DFT results

According to r²SCAN+rVV10, a (001)-oriented TaNiSi surface (Pnma) (no spin) has a specific surface energy of 3.13 J/m2.
At the r2SCAN level, FeBe (Pm-3m) (no spin) shows a ΔH$_{f}$ of 0.28 eV per atom.
According to r2SCAN, rhombohedral Hf₁₆Mo₁₆(CN)C₃₁ (R3m) (spin polarization neglected) has an average volume per atom of 11.4 Å^3/atom.
According to r2SCAN, the point defect He$_\text{i}$ in LaNiAsO (P4/nmm) has a binding energy of a single interstitial He atom of -1.37 eV, a V(host + one He atom) − V(host) of 6.8 Å3 and a ΔM$_{tot}$ of the cell on adding one He atom of 0.00 μB.
At the r2SCAN level, LaZr$_{4}$Se$_{8}$ (R$\bar{3}$m) shows a surface energy of the most stable facet and termination of 0.04 J/m2 and a work function ϕ of the energetically favoured termination of the easiest-to-form crystal face of 5.01 eV.
According to the study of a defect (r²SCAN+rVV10, against HSE06's band edges), interstitial F in 3R-MoSe2 (R3m) has a ΔH$_{f}$ of the defect at E$_{F}$ = E$_{VBM}$ + E$_{g}$/2 in its most favorable growth limit of 1.61 eV and an interstitial formation energy at mid-gap (elemental reference) of -1.18 eV.
At the r²SCAN+rVV10 level, Ba$_{2}$Ni$_{2}$Ir (R$\bar{3}$m) shows an average volume per atom of 28.2 Å^3/atom.
According to r²SCAN+rVV10, a (031)-oriented CNSOF$_{5}$ surface (Pnma) has a specific surface energy of 0.11 J/m2.